Computed values

* amorphous In-Zn oxide (In:Zn = 5:1), H atom (neighbours Zn at 1.72 Å (which has 4 O), In at 2.05 Å (4 O); nearest O at 2.79 and 2.85 Å) at an O vacancy holding two H (charge 0; as two H on metals; the missing O was bonded to 2 In and 1 Zn; nearest metals Zn at 1.9 Å, In at 2.2 Å, In at 2.4 Å, Zn at 3.2 Å and In at 3.4 Å): LAK on r²SCAN geometries (remark: such values missed their lab check, which had only other elements; a learned potential made the glass; the structure isn't a minimum in HSE06) quadrupole coupling C_Q of ²H 0.040 MHz, field-gradient asymmetry η 0.61